DFT results

Task: estimate the DFT-PBEsol result for cubic CsPbI<sub>3</sub> (space group Pm-3m, #221).
Answer: G<sub>H</sub> 7.57 GPa, Young's modulus E in the Hill approximation 19.84 GPa, elastic constant C<sub>11</sub> 42.95 GPa, elastic constant C<sub>12</sub> 4.65 GPa, elastic constant C<sub>44</sub> 3.59 GPa and ν<sub>VRH</sub> 0.310

Q: What does PET-OMat-S (machine-learned potential) give for L12 Fe3Pt (space group Pm-3m)?
A: The bulk modulus K is 133 GPa.